Computed values

Formula & Symmetry & Functional & Position of the lowest unoccupied 4f level (r2SCAN+U) [eV] & Energy position of the topmost occupied 4f state from r²SCAN+U [eV] \\
\hline
RhEuAs & P6$_3$/mmc & r2SCAN+U, with Eu²⁺ and U = 5 eV & 9.2 & -1.1 \\
trigonal Eu2HIF2 & P-3m1 & r2SCAN+U, with Eu²⁺ and U = 5 eV & 11.6 & 1.0 \\
AuPd$_5$Eu$_2$H & Ima2 & r2SCAN+U, with Eu²⁺ and U = 5 eV & 9.4 & -0.6 \\
rock-salt EuTe & Fm-3m & r2SCAN+U, with Eu²⁺ and U = 5 eV & 9.2 & -1.1 \\
EuSeO$_3$ & Pmn2$_1$ & r2SCAN+U, with Eu²⁺ and U = 5 eV & 12.7 & 2.3 \\
MgEuPBr & P6$_3$mc & r2SCAN+U, with Eu²⁺ and U = 5 eV & 9.7 & -0.5 \\
Be$_2$EuSi$_2$O$_7$ & C2 & r2SCAN+U, with Eu²⁺ and U = 5 eV & 12.8 & 2.1 \\
SnEuF$_6$ & Fm-3m & r2SCAN+U, with Eu²⁺ and U = 5 eV & 15.7 & 4.9 \\
Ag2EuSiSe4 & I222 & r2SCAN+U, with Eu²⁺ and U = 5 eV & 8.4 & -2.1 \\
EuOHCl & R3m & r2SCAN+U, with Eu²⁺ and U = 5 eV & 13.3 & 3.0 \\
Eu2OsH6 & P63mc & r2SCAN+U, with Eu²⁺ and U = 5 eV & 10.2 & 0.1 \\
EuSrP$_2$O$_6$ & P3m1 & r2SCAN+U, with Eu²⁺ and U = 5 eV & 11.7 & 0.9 \\